Computed values

Within r2SCAN, Cu1 Pt1 S2 Sb1(010) surface in Cmc2_1, no. 36 is found to have a workfunction of 4.92 eV.
ordered In0.5Ga1.5O3 in P-1, no. 2 was studied in r2SCAN, where its energy to create one oxygen vacancy on a crystal facet equals 4.16 eV.